Simulation summary

- Y4PSb3 (Cmmm): HSE06 enthalpy of formation -1.5 eV/atom
- KVBr₄Cl₂ (I4̄m2): PBEsol enthalpy of formation -1.1 eV/atom
- Rb₂CaMgF₆ (Fm3̄m): SevenNet-0+D3(BJ) (machine-learned potential) enthalpy of formation -3.4 eV/atom
- Mg₄CuZn (I422): LDA enthalpy of formation -0.1 eV/atom
- La2YCuO6 (P2/m): r²SCAN enthalpy of formation -3.0 eV/atom
- Ag₂MgSiO₄ (C2/m): PBEsol+D3(BJ) enthalpy of formation -1.8 eV/atom
- Rb₂LaBiTe₄ (P2/m): r²SCAN enthalpy of formation -1.2 eV/atom
- CsLaSSe (R3m): PBEsol enthalpy of formation -1.8 eV/atom
- Zn₂SiSeS₃ (P1): PBEsol enthalpy of formation -0.7 eV/atom
- ordered Hf₀.₅Zr₀.₅Se₀.₇₅S₀.₅Te₀.₇₅ (Pm): r²SCAN+D3(BJ)-ATM enthalpy of formation -1.4 eV/atom
- NaCuMgSnSe₄ (I4̄): PET-MAD-S 1.6 (machine-learned potential) enthalpy of formation -0.8 eV/atom
- ordered KC₂N₂I₀.₅Br₀.₅ (C2/m): PBEsol enthalpy of formation 0.1 eV/atom
- ordered GeS₀.₅TeSe₀.₅ (Cm): rVV10 enthalpy of formation -0.1 eV/atom
- YScF6 (Fm-3m): r²SCAN+D3(BJ)-ATM enthalpy of formation -4.3 eV/atom
- RbNS3 (R3m): MS-B86bl (remark: doubtful: it includes the strain energy of another functional's geometry) enthalpy of formation 0.1 eV/atom
- Sn₃Ge₂Si₇ (Cm): r²SCAN+rVV10 (remark: doubtful: it includes the strain energy of another functional's geometry) enthalpy of formation 0.1 eV/atom